PET-OMAD-S (machine-learned potential) gives ScPt2Cd (P4/mmm) (pressure: 10 GPa) a volume of 16.0 Å³ per atom.
DFT (r2SCAN) predicts that Ti4Mn2Rh4Au2Al3Ga (Fmm2) (uniaxial strain ε = -3% along [010]) has a longest distance from Al to its first shell of neighbours of 3.442 Å and a mean transverse strain of 1.122 %.